| crystal | case | functional | remark | result |
|---|---|---|---|---|
| amorphous mixed oxide of indium, gallium and zinc in the atomic proportions 2:1:3 | O atom (neighbours Ga at 1.84 Å (which has 4 O), Zn at 1.90 Å (4 O), Ga at 1.97 Å (5 O)), quenched sample no. 5, free of defects, convolved with a 1 eV broadening function, energies calibrated on the observed peak of ZnO | LAK with a full core hole on r²SCAN geometries | such values missed their lab check; a learned potential made the glass | O K-edge XANES onset energy at σ = 0.25 Mb 532.31 eV; O K-edge absorption centroid position in the 528–548 eV window 538.90 eV; energy position of peak 1 of 3 in the O K-edge X-ray absorption near-edge structure 535.2 eV; position of the 2nd of 3 oxygen K-edge absorption peaks 539.7 eV; oxygen K-edge NEXAFS peak position (3rd peak out of 3) 546.1 eV |
| amorphous gallium-zinc oxide (1:1 Ga:Zn) | mean spectrum of 8 random O atoms, quenched sample no. 8, free of defects, convolved with a 1 eV broadening function, energies calibrated on the observed peak of ZnO | r²SCAN with half a core hole | such values missed their lab check; a learned potential made the glass | O K-edge XANES onset energy at σ = 0.25 Mb 532.51 eV; O K-edge absorption centroid position in the 528–548 eV window 538.91 eV; energy of the sole O K-edge XANES peak 535.2 eV |
| amorphous Ga-Zn oxide (Ga:Zn = 2:1) | O atom (neighbours Ga at 1.83 Å (which has 4 O), Ga at 1.89 Å (4 O), Zn at 2.02 Å (4 O)), defect-free, quenched sample 1, 1 eV broadening, energy scale calibrated to ZnO's measured peak | LAK with a full core hole on r²SCAN geometries | such values missed their lab check; a learned potential made the glass | O K-edge XANES onset energy at σ = 0.25 Mb 532.40 eV; O K-edge absorption centroid position in the 528–548 eV window 538.69 eV; energy position of peak 1 of 3 in the O K-edge X-ray absorption near-edge structure 533.9 eV; position of the 2nd of 3 oxygen K-edge absorption peaks 542.7 eV; oxygen K-edge NEXAFS peak position (3rd peak out of 3) 546.7 eV |
| amorphous mixed oxide of indium, gallium and zinc in the atomic proportions 2:3:1 | O atom (of a hydroxyl; neighbours Ga at 1.91 Å (which has 5 O), In at 2.37 Å (6 O); H at 0.974 Å; 0.97 Å from the defect) at interstitial H (charge +1; as a hydroxyl; nearest metals Ga at 2.3 Å, Ga at 2.6 Å, In at 2.6 Å, In at 3.0 Å and Ga at 3.0 Å), smeared by 1 eV, energy axis anchored to the peak position measured for ZnO | LAK with a full core hole on r²SCAN geometries | such values missed their lab check; a learned potential made the glass | O K-edge XANES onset energy at σ = 0.25 Mb 533.31 eV; O K-edge absorption centroid position in the 528–548 eV window 539.20 eV; energy position of peak 1 of 2 in the O K-edge X-ray absorption near-edge structure 536.1 eV; position of the 2nd of 2 oxygen K-edge absorption peaks 538.1 eV |
| amorphous indium-gallium oxide (1:5 In:Ga) | O atom (neighbours Ga at 1.87 Å (which has 4 O), Ga at 2.06 Å (5 O), In at 2.12 Å (6 O)), quenched sample no. 4, free of defects, convolved with a 1 eV broadening function, energies calibrated on the observed peak of ZnO | r²SCAN with half a core hole | such values missed their lab check; a learned potential made the glass | O K-edge XANES onset energy at σ = 0.25 Mb 531.80 eV; O K-edge absorption centroid position in the 528–548 eV window 538.79 eV; energy position of peak 1 of 3 in the O K-edge X-ray absorption near-edge structure 534.1 eV; position of the 2nd of 3 oxygen K-edge absorption peaks 537.6 eV; oxygen K-edge NEXAFS peak position (3rd peak out of 3) 540.4 eV |
| amorphous mixed oxide of indium, gallium and zinc in the atomic proportions 5:1:3 | random O atom, pristine structure | LAK with a full core hole on r²SCAN geometries | such values missed their lab check; a learned potential made the glass | onset energy E_onset of the O K absorption edge at 0.25 Mb (average of 48 site values, 1 eV broadening, calibrated against the measured ZnO peak) 531.72 eV; 48-site minimum of the O K-shell photoabsorption threshold Eth (0.25 Mb crossing, 1 eV smearing, calibrated to the experimental ZnO peak position) 530.94 eV; photon energy at which the O K-edge absorption cross-section rises to 0.25 Mb (highest of 48 sites, 1 eV broadening, calibrated on the experimental ZnO peak) 533.01 eV; 1σ(E_onset) for O K-edge absorption over 48 sites 0.45 eV; mean O K-edge absorption threshold energy over the 6 sites coordinated to 2 In and 1 Ga (defined at 0.25 Mb, 1 eV broadening, energy axis calibrated on the measured ZnO peak) 531.90 eV |
| amorphous gallium-zinc oxide (1:2 Ga:Zn) | O atom (neighbours Ga at 1.89 Å (which has 3 O), Ga at 1.89 Å (5 O), Zn at 1.96 Å (4 O); 3.18 Å from the defect) at an O vacancy (charge 0; the missing O was bonded to 2 Ga and 1 Zn; nearest metals Zn at 1.5 Å, Ga at 1.9 Å, Ga at 2.4 Å, Ga at 2.9 Å and Zn at 3.2 Å), smeared by 1 eV, energy axis anchored to the peak position measured for ZnO | LAK with a full core hole on r²SCAN geometries | such values missed their lab check; a learned potential made the glass; includes a lasting rearrangement of the glass | O K-edge XANES onset energy at σ = 0.25 Mb 532.10 eV; O K-edge absorption centroid position in the 528–548 eV window 538.67 eV; energy position of peak 1 of 3 in the O K-edge X-ray absorption near-edge structure 534.7 eV; position of the 2nd of 3 oxygen K-edge absorption peaks 536.9 eV; oxygen K-edge NEXAFS peak position (3rd peak out of 3) 544.0 eV |
| amorphous mixed oxide of indium, gallium and zinc in the atomic proportions 3:2:1 | O atom (neighbours Ga at 1.96 Å (which has 5 O), Zn at 1.97 Å (4 O), Zn at 2.04 Å (5 O), In at 2.32 Å (6 O)), quenched sample no. 3, free of defects, convolved with a 1 eV broadening function, energies calibrated on the observed peak of ZnO | LAK with a full core hole on r²SCAN geometries | such values missed their lab check; a learned potential made the glass | O K-edge XANES onset energy at σ = 0.25 Mb 531.77 eV; O K-edge absorption centroid position in the 528–548 eV window 538.73 eV; energy position of peak 1 of 3 in the O K-edge X-ray absorption near-edge structure 533.5 eV; position of the 2nd of 3 oxygen K-edge absorption peaks 540.6 eV; oxygen K-edge NEXAFS peak position (3rd peak out of 3) 544.9 eV |
| amorphous indium-zinc oxide (5:1 In:Zn) | O atom (neighbours Zn at 2.00 Å (which has 4 O), In at 2.03 Å (5 O), In at 2.23 Å (6 O), In at 2.39 Å (6 O); 2.11 Å from the defect) at an O vacancy (charge +2; the missing O was bonded to 4 In; nearest metals In at 1.8 Å, In at 2.4 Å, In at 2.9 Å, In at 3.0 Å and Zn at 3.2 Å), smeared by 1 eV, energy axis anchored to the peak position measured for ZnO | r²SCAN with half a core hole | such values missed their lab check; a learned potential made the glass | O K-edge XANES onset energy at σ = 0.25 Mb 531.26 eV; O K-edge absorption centroid position in the 528–548 eV window 538.25 eV; energy position of peak 1 of 4 in the O K-edge X-ray absorption near-edge structure 533.4 eV; position of the 2nd of 4 oxygen K-edge absorption peaks 537.5 eV; oxygen K-edge NEXAFS peak position (3rd peak out of 4) 539.9 eV; X-ray absorption peak energy Ep (O K edge, 4th of 4 peaks) 545.5 eV |
| low-density non-crystalline InGaZnO4 (mass density 5.24 g/cm³) | O atom (neighbours Ga at 1.91 Å (which has 4 O), Ga at 1.91 Å (4 O), In at 2.33 Å (5 O), In at 2.42 Å (6 O)), quenched sample no. 5, free of defects, convolved with a 1 eV broadening function, energies calibrated on the observed peak of ZnO | r²SCAN with a full core hole | such values missed their lab check; a learned potential made the glass | O K-edge XANES onset energy at σ = 0.25 Mb 532.50 eV; O K-edge absorption centroid position in the 528–548 eV window 538.38 eV; energy position of peak 1 of 2 in the O K-edge X-ray absorption near-edge structure 534.3 eV; position of the 2nd of 2 oxygen K-edge absorption peaks 538.9 eV |
| amorphous mixed oxide of indium, gallium and zinc in the atomic proportions 2:2:1 | random O atom, pristine structure | r²SCAN with a full core hole | such values missed their lab check; a learned potential made the glass | onset energy E_onset of the O K absorption edge at 0.25 Mb (average of 64 site values, 1 eV broadening, calibrated against the measured ZnO peak) 531.99 eV; 64-site minimum of the O K-shell photoabsorption threshold Eth (0.25 Mb crossing, 1 eV smearing, calibrated to the experimental ZnO peak position) 530.84 eV; photon energy at which the O K-edge absorption cross-section rises to 0.25 Mb (highest of 64 sites, 1 eV broadening, calibrated on the experimental ZnO peak) 533.35 eV; 1σ(E_onset) for O K-edge absorption over 64 sites 0.45 eV; mean O K-edge absorption threshold energy over the 11 sites coordinated to 2 In and 1 Ga (defined at 0.25 Mb, 1 eV broadening, energy axis calibrated on the measured ZnO peak) 531.72 eV; photon energy at which the O K-edge absorption cross-section rises to 0.25 Mb (mean of the 5 sites where the absorber is bonded to 2 In, 1 Ga and 1 Zn, 1 eV broadening, calibrated on the experimental ZnO peak) 532.24 eV |
| amorphous indium-zinc oxide (1:2 In:Zn) | O atom (neighbours Zn at 1.92 Å (which has 3 O), Zn at 1.93 Å (4 O), Zn at 1.97 Å (4 O), Zn at 2.13 Å (5 O); 3.31 Å from the defect) at an O vacancy (charge +2; the missing O was bonded to 1 In and 3 Zn; nearest metals Zn at 2.3 Å, In at 2.4 Å, Zn at 2.8 Å, Zn at 2.9 Å and Zn at 3.0 Å), smeared by 1 eV, energy axis anchored to the peak position measured for ZnO | LAK with a full core hole on r²SCAN geometries | such values missed their lab check; a learned potential made the glass | O K-edge XANES onset energy at σ = 0.25 Mb 531.68 eV; O K-edge absorption centroid position in the 528–548 eV window 538.48 eV; energy position of peak 1 of 3 in the O K-edge X-ray absorption near-edge structure 535.4 eV; position of the 2nd of 3 oxygen K-edge absorption peaks 538.8 eV; oxygen K-edge NEXAFS peak position (3rd peak out of 3) 544.6 eV |
| amorphous mixed oxide of indium, gallium and zinc in the atomic proportions 1:4:1 | O atom (neighbours Ga at 1.82 Å (which has 4 O), Ga at 1.88 Å (5 O), Zn at 2.06 Å (5 O)), quenched sample no. 8, free of defects, convolved with a 1 eV broadening function, energies calibrated on the observed peak of ZnO | r²SCAN with half a core hole | such values missed their lab check; a learned potential made the glass | O K-edge XANES onset energy at σ = 0.25 Mb 532.42 eV; O K-edge absorption centroid position in the 528–548 eV window 539.21 eV; energy position of peak 1 of 2 in the O K-edge X-ray absorption near-edge structure 535.1 eV; position of the 2nd of 2 oxygen K-edge absorption peaks 538.3 eV |
| amorphous mixed oxide of indium, gallium and zinc in the atomic proportions 2:1:1 | O atom (neighbours Ga at 1.88 Å (which has 4 O), In at 2.12 Å (5 O), In at 2.24 Å (6 O), In at 2.65 Å (6 O)), quenched sample no. 6, free of defects, convolved with a 1 eV broadening function, energies calibrated on the observed peak of ZnO | r²SCAN with a full core hole | such values missed their lab check; a learned potential made the glass | O K-edge XANES onset energy at σ = 0.25 Mb 531.65 eV; O K-edge absorption centroid position in the 528–548 eV window 538.39 eV; energy position of peak 1 of 4 in the O K-edge X-ray absorption near-edge structure 534.3 eV; position of the 2nd of 4 oxygen K-edge absorption peaks 538.1 eV; oxygen K-edge NEXAFS peak position (3rd peak out of 4) 543.5 eV; X-ray absorption peak energy Ep (O K edge, 4th of 4 peaks) 546.7 eV |
| amorphous In-Ga-Zn oxide (In:Ga:Zn = 3:1:1) | O atom (neighbours Zn at 1.88 Å (which has 4 O), Zn at 1.97 Å (4 O), In at 2.09 Å (5 O)), defect-free, quenched sample 6, 1 eV broadening, energy scale calibrated to ZnO's measured peak | LAK with a full core hole on r²SCAN geometries | such values missed their lab check; a learned potential made the glass | O K-edge XANES onset energy at σ = 0.25 Mb 530.82 eV; O K-edge absorption centroid position in the 528–548 eV window 538.28 eV; energy position of peak 1 of 3 in the O K-edge X-ray absorption near-edge structure 532.8 eV; position of the 2nd of 3 oxygen K-edge absorption peaks 536.8 eV; oxygen K-edge NEXAFS peak position (3rd peak out of 3) 540.5 eV |
| amorphous indium-zinc oxide (2:1 In:Zn) | O atom (neighbours Zn at 1.97 Å (which has 4 O), Zn at 2.00 Å (4 O), In at 2.16 Å (6 O), In at 2.41 Å (5 O)), quenched sample no. 5, free of defects, convolved with a 1 eV broadening function, energies calibrated on the observed peak of ZnO | r²SCAN with half a core hole | such values missed their lab check; a learned potential made the glass | O K-edge XANES onset energy at σ = 0.25 Mb 531.30 eV; O K-edge absorption centroid position in the 528–548 eV window 538.43 eV; energy position of peak 1 of 3 in the O K-edge X-ray absorption near-edge structure 533.4 eV; position of the 2nd of 3 oxygen K-edge absorption peaks 537.8 eV; oxygen K-edge NEXAFS peak position (3rd peak out of 3) 544.3 eV |
| amorphous mixed oxide of indium, gallium and zinc in the atomic proportions 1:3:6 | O atom (neighbours Ga at 1.90 Å (which has 4 O), Zn at 1.97 Å (4 O), Zn at 2.02 Å (4 O), Zn at 2.09 Å (4 O); 1.88 Å from the defect) at an O vacancy (charge +2; the missing O was bonded to 1 Ga and 2 Zn; nearest metals Zn at 1.8 Å, Ga at 2.4 Å, Zn at 2.5 Å, Zn at 2.7 Å and Ga at 2.8 Å), smeared by 1 eV, energy axis anchored to the peak position measured for ZnO | r²SCAN with half a core hole | such values missed their lab check; a learned potential made the glass; includes a lasting rearrangement of the glass | O K-edge XANES onset energy at σ = 0.25 Mb 532.46 eV; O K-edge absorption centroid position in the 528–548 eV window 538.75 eV; energy position of peak 1 of 3 in the O K-edge X-ray absorption near-edge structure 534.2 eV; position of the 2nd of 3 oxygen K-edge absorption peaks 536.2 eV; oxygen K-edge NEXAFS peak position (3rd peak out of 3) 539.3 eV |